First-principles data

TiW₂(0 0 1) (C2/m, no. 12), 9.0 Å film by DFT (PBE) → density of states within about 0.2 eV of the Fermi level 0.992 states/eV per atom
Pt₂Ni₃Cu (P2/m, no. 10) by DFT (PBEsol) → density of states within about 0.2 eV of the Fermi level 1.623 states/eV per atom
Ti₂CN(0 1 0) (C2/m, no. 12), 7.5 Å film by DFT (r2SCAN) → density of states within about 0.2 eV of the Fermi level 0.349 states/eV per atom
MnP-type nickel germanide(0 0 1), 5.7 Å film by DFT (PBEsol) → density of states within about 0.2 eV of the Fermi level 0.512 states/eV per atom
Sr₂AuC(0 0 1) (Cmcm, no. 63), 12.5 Å film by DFT (PBEsol) → density of states within about 0.2 eV of the Fermi level 0.883 states/eV per atom
ScTaRu₂Si₂(1 0 0) (Pmn2₁, no. 31), 8.0 Å film by r²SCAN+rVV10 → density of states within about 0.2 eV of the Fermi level 0.673 states/eV per atom
InBi (P4/nmm) by DFT (LDA) (remark: doubtful) → density of states within about 0.2 eV of the Fermi level 0.268 states/eV per atom
FeB-type TiSi (Pnma), (100) surface, 16.3 Å film by DFT (PBEsol) → density of states within about 0.2 eV of the Fermi level 0.524 states/eV per atom